First-principles data

compound; symmetry; system; functional; distance from the Zr atom to its nearest neighbour, O (charge +1) [Å]; displacement of the Zr atom from the lattice site (charge +1) [Å]; distance from the Zr atom to its nearest neighbour, O (charge 0) [Å]; displacement of the Zr atom from the lattice site (charge 0) [Å]; distance from the Zr atom to its nearest neighbour, O (charge -1) [Å]; displacement of the Zr atom from the lattice site (charge -1) [Å]
MgAl2O4 spinel; Fd-3m; Zr on Al's site; HSE06; 2.05; 0.00; 2.09; 0.00; 2.17; 0.08